Computed values

LiMgAu8Zn2Ga4 (I4/mmm), lattice fixed to that of LiMgRh8Zn2Ga4 by r2SCAN => average DOS within approximately ±0.4 eV of the Fermi level 0.167 states/eV per atom
Sn2Si5C6Ge (R3m) by GFN1-xTB (tight binding) => average DOS within approximately ±0.4 eV of the Fermi level 0.073 states/eV per atom